* bare germanium (001) wafer surface, 2×1 reconstructed, reaction S (adatom) + Ge (top layer) → S (top layer) + Ge (adatom) (an adatom's exchange into the top layer), surface cell area 2.56 nm²: r2SCAN+rVV10 (remark: not checked against measurements) net energy change on reaction, ΔE 0.63 eV, reaction energy to the product at the most stable site found 0.07 eV
* clean InP(111)A-(2×2) surface, neutral Ga atom on In's site, surface cell area 1.80 nm²: r2SCAN+rVV10 (remark: this method missed its lab check) surface segregation energy from the fifth atomic layer (negative if favorable) 0.05 eV, relative energy of the impurity in the third vs. the fifth atomic layer (negative if the third is more stable) -0.03 eV
* zinc-blende Si₀.₅Ge₀.₅, H–C complex (Hᵢ–C_Si), alloy with ordered site occupancy, spin-only moment 0 μ_B at charge state +1, 1 μ_B at charge state 0: HISS (remark: the same atoms are lower as another defect; such values missed their lab check) E_em^vert (e⁻ capture, initial q = +1) 0.97 eV, vertical photoionization energy for electron emission from charge state 0 1.23 eV, vertical optical emission energy, defect to valence band, charge 0 before capture 0.13 eV, Franck-Condon photoionization energy for hole release from charge +1 0.38 eV
* formation of SiH₂CH₃* and H* from SiH₃CH₃* on the Ni/Si-terminated NiSi(111) slab with Cl preadsorbed at an areal density of 6.9 nm⁻², 1.16 nm² surface supercell: optB88-vdW//rev-vdW-DF2 (remark: not checked against measurements; the layer rearranges into a higher form than its reference, and a lower one may exist) reaction energy relative to isolated adsorbed species, without coadsorbate interactions -0.11 eV
* monoclinic ZrO2 in P21/c, Cl on O's site next to Ta on Zr's site, charge +1, spin 1/2, on the O site with 3 Zr at a mean 2.09 Å, about C1 symmetry, nucleus: Zr with 7 O at 2.04 to 2.25 Å, 3.34 Å from the atom with the most spin: HSE06 (remark: hardly checked against measurements for such a metal; the isotropic part is numerically unsure by about 3 MHz; the isotropic part lacks core polarization) smallest-magnitude principal value of the ⁹¹Zr hyperfine tensor -12.5 MHz, A(⁹¹Zr) principal value (middle in magnitude) -14.0 MHz, ⁹¹Zr principal hyperfine coupling constant of largest magnitude -14.3 MHz
* NbC (niobium carbide) in Fm-3m, chlorine trapped by the niobium vacancy, Cl in a Nb vacancy surrounded by 5 Nb and 9 C, C host atoms displaced from ideal sites, vacancy creation included, Cl supplied by HCl decomposition to H₂, removed Nb to pure Nb: PBEsol on rescaled r2SCAN geometries (remark: not checked against measurements; the defect's cell may have distorted, which slightly raises its energy) solution energy E_sol excluding zero-point energy 7.15 eV, heat of solution with the ZPE correction calculated in r2SCAN 7.16 eV
* hydrogen interstitial (H_i) in amorphous In-Ti oxide with In:Ti = 5:1, sample #6, 155 atoms: HSE06 (relaxed in HSE06) (remark: a learned potential made the glass; the activation energy is too high, to judge by measurements on In-Ga-Zn oxides) percolation barrier for migration, referenced to the deepest site, charge +1 1.42 eV
* SiHCl₃* → SiCl₃* + H* on the Si-terminated CoSi₂(111) surface with 3.6 CO/nm² preadsorbed, 1.12 nm² surface supercell: rev-vdW-DF2 (remark: this method missed its lab check on clean surfaces' barriers) activation energy from the adsorbed reactant 0.89 eV, TS energy vs. gas-phase reactant 0.43 eV, change in apparent activation energy relative to the clean surface, both measured from the gas phase 0.21 eV
* neutral hydrolysis in water of the Zr–O bond in the Zr silicate cluster model ZrF₃–OSi(OH)₃, neat H₂O, hydrolytic route, 3 added explicit H₂O: LC-ωPBE-D3(BJ)/SMD//B3LYP-D4 (remark: this method missed its lab check; the change with temperature is unreliable; the metal has fewer neighbors than in many solids, so may react far more easily than its film; the metal may hold too few waters; ωB97M-V's barriers on metals are below measured ones; forms with a further bridge, which can be much lower, were left out) log10 of the reaction rate per bond in 1/s from the Eyring equation for pure water at 80 °C 4.4, log10 of the reaction rate per bond in 1/s from the Eyring equation for pure water at 160 °C 5.9
* monoclinic HfO2 in P21/c, S on O's site next to Ti on Hf's site, charge +1, spin 1/2, on the O site with 3 Hf at a mean 2.08 Å, about C1 symmetry, nucleus: Hf with 6 O at 2.03 to 2.21 Å and 1 S at 2.87 Å, 2.87 Å from the atom with the most spin: r2SCAN on HSE06 geometries (remark: this charge is never the stable one; the isotropic part lacks core polarization) isotropic hyperfine coupling constant of ¹⁷⁷Hf 9.54 MHz, ¹⁷⁷Hf anisotropic hyperfine parameter b (A∥ = a + 2b) 3.95 MHz
* amorphous Ga2O3, 12 O atoms (those within 4 Å of the defect) at an O vacancy (charge +2; the missing O was bonded to 3 Ga; nearest metals Ga at 2.0 Å, Ga at 2.2 Å, Ga at 2.6 Å, Ga at 3.1 Å and Ga at 3.4 Å): r2SCAN (remark: not checked against measurements; a learned potential made the glass; without the cell's charged background, about 0.2 eV higher per unit of positive charge) mean initial-state ΔE_B(O 1s) relative to the same atoms with no defect 0.36 eV
* C on O's site near the interface of amorphous Al2O3 on amorphous InGaZnO4, 0.1 Å into the amorphous InGaZnO4 from interface 2: HISS (remark: one site in one model; the glass itself may hold the carrier; includes a wider rearrangement of the stack; an unsure charge correction; its depth differs with its charge; the same calculation in HSE06 missed its lab check) Fermi level above the amorphous InGaZnO₄ VBM at which charge states +6 and +4 have equal formation energy 3.29 eV, Fermi level above the amorphous InGaZnO₄ VBM at which charge states +4 and 0 have equal formation energy 3.34 eV
* rutile germanium dioxide in P4₂/mnm, substitutional Pt impurity at the Ge site (Pt_Ge), charge +1, spin 1/2, about D2h symmetry, nucleus: Pt with 6 O at 1.91 to 1.95 Å, part of the defect and with the most spin: HSE06 (remark: transition-metal guests' couplings missed their lab check; much of the isotropic part may be the PAW potential's error; the orbital term is left out, and may be large) ¹⁹⁵Pt isotropic hyperfine constant -568 MHz
* anatase titanium dioxide in I4₁/amd, substitutional In impurity at the Ti site (In_Ti), each chemical potential set to the energy per atom of the pure element: HSE06 (remark: a hybrid suits this metal reservoir poorly; not checked against measurements) formation energy (E_F = E_g/2) 6.61 eV, thermodynamically stable charge state at E_F = E_VBM + E_g/2 -1 e, formation energy E_f of the defect with charge +2 for a Fermi level at the top of the valence band 5.38 eV, formation energy E_f of the defect with charge +1 for a Fermi level at the top of the valence band 6.34 eV, formation energy E_f of the defect with charge -1 for a Fermi level at the top of the valence band 8.45 eV
* bare (111)-oriented copper surface, O atom (in C5O5W; bonded to C; one of 5 alike) of the adsorbed product of the step W(CO)6 → W(CO)5* + CO*, at a coverage of 1.14/nm²: RPBE ΔSCF on r2SCAN+rVV10 geometries (remark: its lab check passed, but had no case like this; the product may have lower forms) O 1s BE (vs. E_F, one-point calibration to experiment) 532.23 eV
* beta-silicon nitride in P6₃/m, substitutional Zn impurity at the Si site (Zn_Si), charge q = 0, 2S = 2, n_def = 1×10²⁰ cm⁻³, direction-averaged: r2SCAN + T-matrix and Boltzmann transport (remark: this method missed its lab check; leaves out scattering by the defect's spin or reorientation; may not be converged in the phonon mesh; this method makes the pure crystal's conductivity far too high; the force constants are rough; sensitive to a small gap between the defect's levels) phonon thermal conductivity k_ph at 300 K for a Casimir length of 20 nm 15.5 W/m·K, phonon thermal conductivity k_ph at 300 K for a Casimir length of 100 nm 26.0 W/m·K, phonon thermal conductivity k_ph at 300 K for a Casimir length of 1000 nm 40.6 W/m·K